Simulation summary

[ωB97M-V//ωB97X-D3(BJ)] the reactant complex of the gas-phase protolysis Ti(NH2)2I2 + NH3 → Ti(NH2)3I + HI, singlet (remark: not checked against measurements): enthalpy at 298 K relative to the separated reactants = -66.3 kJ/mol
[r²SCAN-D4//ωB97X-D3(BJ)] Hf(OH)₂F₂···H₂O precursor complex on the gas-phase protolysis pathway to Hf(OH)₃F + HF, S = 0 (remark: not checked against measurements): enthalpy at 298 K relative to the separated reactants = -63.6 kJ/mol
[r²SCAN-D4//ωB97X-D3(BJ)] initial complex of Nb(CH₃)Cl₄ with Al(CH₃)₃ on the gas-phase ligand-exchange pathway to Nb(CH₃)₂Cl₃ + Al(CH₃)₂Cl, S = 0 (remark: not checked against measurements): enthalpy at 298 K relative to the separated reactants = -27.9 kJ/mol
[r²SCAN-D4//ωB97X-D3(BJ)] initial complex of CoCl₂ with Zn(C₂H₅)₂ on the gas-phase ligand-exchange pathway to Co(C₂H₅)Cl + Zn(C₂H₅)Cl, spin quartet (remark: not checked against measurements): enthalpy at 298 K relative to the separated reactants = -46.0 kJ/mol
[PW6B95-D3(BJ)//ωB97X-D3(BJ)] product complex of the vapor-phase ligand redistribution RuO(CH₃)₂F₂ + Al(CH₃)₃ → RuO(CH₃)₃F + Al(CH₃)₂F, S = 0 (remark: not checked against measurements): enthalpy at 298 K relative to the separated reactants = -280.7 kJ/mol
[ωB97M-V//ωB97X-D3(BJ)] product complex of the gas-phase protolysis MnCp2 + CH3OH → Mn(CH3O)Cp + CpH, sextet (remark: not checked against measurements; a ground state's spin is unsure): enthalpy at 298 K relative to the separated reactants = 9.0 kJ/mol
[PW6B95-D3(BJ)//ωB97X-D3(BJ)] the reactant complex of the gas-phase oxygen transfer Ir(C2H4)(acac) + N2O → IrO(C2H4)(acac) + N2, singlet; acac: acetylacetonate (remark: not checked against measurements; strong spin-orbit coupling is left out): enthalpy at 298 K relative to the separated reactants = -139.5 kJ/mol
[ωB97M-V//ωB97X-D3(BJ)] Ru(OH)Cl₃···H₂O precursor complex on the gas-phase protolysis pathway to Ru(OH)₂Cl₂ + HCl, S = 0 (remark: not checked against measurements): enthalpy at 298 K relative to the separated reactants = -89.0 kJ/mol
[PW6B95-D3(BJ)//ωB97X-D3(BJ)] intermediate of the gas-phase ligand exchange Ti(N(CH3)2)2Cl2 + BH3 → TiH(N(CH3)2)2Cl + BH2Cl, on the singlet surface, new bonds made with the old ones still present (remark: not checked against measurements): enthalpy at 298 K relative to the separated reactants = -71.0 kJ/mol
[PBE0-D3(BJ)//ωB97X-D3(BJ)] reactant complex of the gas-phase protolysis Cu(hfac)(vtms) + N2H4 → Cu(NH2NH)(vtms) + Hhfac, singlet; Hhfac: hexafluoroacetylacetone (enol), hfac: hexafluoroacetylacetonate, vtms: vinyltrimethylsilane, SiC5H12 (remark: not checked against measurements): enthalpy at 298 K relative to the separated reactants = -56.2 kJ/mol
[PBE0-D3(BJ)//ωB97X-D3(BJ)] initial complex of Hf(CH₃)I₃ with Al(CH₃)₃ on the gas-phase ligand-exchange pathway to Hf(CH₃)₂I₂ + Al(CH₃)₂I, S = 0 (remark: not checked against measurements): enthalpy at 298 K relative to the separated reactants = -81.8 kJ/mol
[r²SCAN-D4//ωB97X-D3(BJ)] Ta(CH₃O)₅···HCl precursor complex on the gas-phase protolysis pathway to Ta(CH₃O)₄Cl + CH₃OH, S = 0 (remark: not checked against measurements): enthalpy at 298 K relative to the separated reactants = -32.5 kJ/mol
[PW6B95-D3(BJ)//ωB97X-D3(BJ)] HfF₄···H₂O₂ precursor complex on the gas-phase protolysis pathway to Hf(OOH)F₃ + HF, S = 0 (remark: not checked against measurements): enthalpy at 298 K relative to the separated reactants = -67.4 kJ/mol
[PBE0-D3(BJ)//ωB97X-D3(BJ)] the reactant complex of the gas-phase ligand exchange Ru(Me-amd)2(CO)2 + SiH2I2 → Ru(Me-amd)I(CO)2 + SiH2IN(C(CH3)(NCH3))(CH3), singlet; Me-amd: N,N'-dimethylacetamidinate (remark: not checked against measurements): enthalpy at 298 K relative to the separated reactants = -52.2 kJ/mol
[PW6B95-D3(BJ)//ωB97X-D3(BJ)] Al(CH₃)₃···PH₃ precursor complex on the gas-phase protolysis pathway to Al(CH₃)₂(PH₂) + CH₄, S = 0 (remark: not checked against measurements): enthalpy at 298 K relative to the separated reactants = -42.2 kJ/mol
[PW6B95-D3(BJ)//ωB97X-D3(BJ)] the product complex of the gas-phase protolysis Ir(acac)(CO)2 + CH3SH → Ir(CH3S)(CO)2 + Hacac, singlet; Hacac: acetylacetone (enol), acac: acetylacetonate (remark: not checked against measurements): enthalpy at 298 K relative to the separated reactants = -6.5 kJ/mol
[r²SCAN-D4//ωB97X-D3(BJ)] an intermediate of the gas-phase ligand exchange ScBr3 + SiH2Cl2 → ScHBr2 + SiHBrCl2, singlet, with both the old and the new bonds (remark: not checked against measurements): enthalpy at 298 K relative to the separated reactants = 41.2 kJ/mol
[r²SCAN-D4//ωB97X-D3(BJ)] intermediate of the gas-phase protolysis Ru(CH3)Cp(CO)2 + CH3OH → Ru(CH3O)Cp(CO)2 + CH4, singlet, in which the incoming O or N is bound to a CO's carbon (remark: not checked against measurements): enthalpy at 298 K relative to the separated reactants = 44.7 kJ/mol
[ωB97M-V//ωB97X-D3(BJ)] intermediate complex in the ligand exchange Ga(C₂H₅)₃ + Ga(CH₃)₃ → Ga(C₂H₅)₂(CH₃) + Ga(C₂H₅)(CH₃)₂ in the gas phase, off-path singlet with both the original and the newly formed bonds (remark: not checked against measurements): enthalpy at 298 K relative to the separated reactants = -25.2 kJ/mol
[PBE0-D3(BJ)//ωB97X-D3(BJ)] the reactant complex of the gas-phase ligand exchange PtH(MeCp)(CH3)2 + BH3 → PtH2(MeCp)(CH3) + BH2CH3, singlet (remark: not checked against measurements): enthalpy at 298 K relative to the separated reactants = -56.7 kJ/mol
[PW6B95-D3(BJ)//ωB97X-D3(BJ)] intermediate of the gas-phase ligand exchange AlH(CH3CH(CH3)O)(CH3) + AlH3 → AlH2(CH3CH(CH3)O) + AlH2(CH3), on the singlet surface, new bonds made with the old ones still present (remark: not checked against measurements): enthalpy at 298 K relative to the separated reactants = -109.2 kJ/mol
[PW6B95-D3(BJ)//ωB97X-D3(BJ)] pre-reactive complex in the gas-phase reaction of Si(CH₃)₃(OCH₃) with SiCl(OSiH₃)₃ to give SiCl(CH₃)₃ and Si(OCH₃)(OSiH₃)₃, singlet; second reactant: a molecular model of a chloride; surface modeled: silica (remark: not checked against measurements): enthalpy at 298 K relative to the separated reactants = -37.0 kJ/mol
[r²SCAN-D4//ωB97X-D3(BJ) (ωB97X-V for some structures)] product complex of the gas-phase oxygen transfer Ru(cymene) + N2O → RuO(cymene) + N2, triplet; cymene: p-cymene (remark: not checked against measurements): enthalpy at 298 K relative to the separated reactants = -338.7 kJ/mol
[r²SCAN-D4//ωB97X-D3(BJ)] the product complex of the gas-phase ligand exchange NbF5 + GeH4 → NbHF4 + GeH3F, singlet (remark: not checked against measurements): enthalpy at 298 K relative to the separated reactants = 74.8 kJ/mol
[r²SCAN-D4//ωB97X-D3(BJ)] reactant complex of the gas-phase abstraction Ta((CH3)3CN)(N(CH3)2)3 + CH3 → Ta(CH3C(CH2)(CH3)N)(N(CH3)2)3 + CH4, doublet state (remark: not checked against measurements): enthalpy at 298 K relative to the separated reactants = -4.4 kJ/mol
[ωB97M-V//ωB97X-D3(BJ)] W(CH₃)₆···HCOOH precursor complex on the gas-phase protolysis pathway to W(HCOO)(CH₃)₅ + CH₄, S = 0 (remark: not checked against measurements): enthalpy at 298 K relative to the separated reactants = -21.3 kJ/mol
[PBE0-D3(BJ)//ωB97X-D3(BJ)] product complex of the gas-phase protolysis RuCp2 + CH3SH → Ru(CH3S)Cp + CpH, S = 0 (remark: not checked against measurements): enthalpy at 298 K relative to the separated reactants = 66.0 kJ/mol
[ωB97M-V//ωB97X-D3(BJ)] the product complex of the gas-phase ligand exchange Si(CH3)2(OCH3)2 + Al(CH3)3 → Si(CH3)3(OCH3) + Al(CH3O)(CH3)2, singlet (remark: not checked against measurements): enthalpy at 298 K relative to the separated reactants = -116.6 kJ/mol
[r²SCAN-D4//ωB97X-D3(BJ)] product complex of the gas-phase abstraction Ni(tmeda)Cl2 + OH → Ni(CH3N(CH2)CH2CH2N(CH3)CH3)Cl2 + H2O, doublet; tmeda: tetramethylethylenediamine (remark: not checked against measurements; spin-contaminated): enthalpy at 298 K relative to the separated reactants = -204.7 kJ/mol
[ωB97M-V//ωB97X-D3(BJ)] intermediate of the gas-phase abstraction MoO2Cl2 + GeH3 → MoO2Cl + GeH3Cl, doublet, with both the old and the new bonds (remark: not checked against measurements): enthalpy at 298 K relative to the separated reactants = -80.0 kJ/mol
[r²SCAN-D4//ωB97X-D3(BJ)] initial complex of MoBr₄ with SiH₂Cl₂ on the gas-phase ligand-exchange pathway to MoHBr₃ + SiHBrCl₂, spin triplet (remark: not checked against measurements): enthalpy at 298 K relative to the separated reactants = -2.2 kJ/mol
[ωB97M-V//ωB97X-D3(BJ)] the reactant complex of the gas-phase oxidative addition Ru(Me-amd)2(CO) + SiH2Cl2 → Ru(Me-amd)2(SiH2Cl)Cl(CO), singlet; Me-amd: N,N'-dimethylacetamidinate (remark: not checked against measurements): enthalpy at 298 K relative to the separated reactants = -136.9 kJ/mol